DFT results

baddeleyite-type HfO$_{2}$, hafnium-site copper (CuHf), q = -2, S = 1/2, Cu displaced from the lattice site; PBEsol; Cu–O distance (4th nearest O among the neighbors of Cu and of its original site) 2.08 Å; radial force constant for the 4th shortest Cu–O contact (counting O atoms neighbouring Cu or its unrelaxed site) 1.8 eV/Å²; Cu–O distance (5th nearest O among the neighbors of Cu and of its original site) 2.81 Å; radial force constant for the 5th shortest Cu–O contact (counting O atoms neighbouring Cu or its unrelaxed site) -0.7 eV/Å²; Cu–O distance (6th nearest O among the neighbors of Cu and of its original site) 2.83 Å; radial force constant for the 6th shortest Cu–O contact (counting O atoms neighbouring Cu or its unrelaxed site) -0.8 eV/Å²